{"compound": "ordered Cd0.8Zn0.2S", "space_group": "R3m", "method": "WC", "calculated minimum direct band gap [eV]": 1.185}
{"compound": "Rb2AgTlF6", "space_group": "C2/m", "system": "[100] axis strained uniaxially by +2%", "method": "HSE06 hybrid DFT", "calculated minimum direct band gap [eV]": 2.654, "strain-induced change in total energy [meV/atom]": 0.542, "applied uniaxial stress (σ > 0 for tension) [GPa]": 0.571}
{"compound": "Ruddlesden-Popper Ba4Zr3S10", "space_group": "I4/mmm", "system": "[110] axis strained uniaxially by +3%", "method": "HSE06 hybrid DFT", "calculated minimum direct band gap [eV]": 1.500, "strain-induced change in total energy [meV/atom]": 6.186, "applied uniaxial stress (σ > 0 for tension) [GPa]": 2.507}
{"compound": "alpha-yttrium disilicate", "system": "[001] axis strained uniaxially by +1%", "method": "r2SCAN meta-GGA", "calculated minimum direct band gap [eV]": 5.605}
{"compound": "α-tetrathiafulvalene (C6H4S4)", "space_group": "P2_1/c", "system": "pressurized to 1 GPa", "method": "CAM-B3LYP", "calculated minimum direct band gap [eV]": 5.017}
{"compound": "C2H10N2OSe3W", "space_group": "P2_1/c", "system": "in the unit cell of C2H10N2OS3W", "method": "rVV10", "calculated minimum direct band gap [eV]": 1.812}
{"compound": "ordered Mg0.25Zn0.75Te0.25Se0.75", "space_group": "Cm", "method": "PBE0", "calculated minimum direct band gap [eV]": 2.699}
{"compound": "HfFe2Ge", "space_group": "Fm-3m", "method": "HSE06 hybrid DFT", "calculated minimum direct band gap [eV]": 1.746, "harmonic mean of the directional hole effective masses [m_0]": 0.325}
{"compound": "ZnGa2SnO6", "space_group": "R3", "system": "[11-20] axis strained uniaxially by +2%", "method": "DSH", "calculated minimum direct band gap [eV]": 4.721}
{"compound": "cadmium zirconate", "space_group": "Pnma", "method": "r2SCAN meta-GGA", "calculated minimum direct band gap [eV]": 3.145}
{"compound": "BaZrHf2O7", "space_group": "C2", "method": "HSE06 hybrid DFT", "calculated minimum direct band gap [eV]": 5.219, "harmonic mean of the directional hole effective masses [m_0]": 2.010}
{"compound": "C6H4F4Br2N2", "space_group": "P-1", "method": "HSE06+D3", "calculated minimum direct band gap [eV]": 4.836}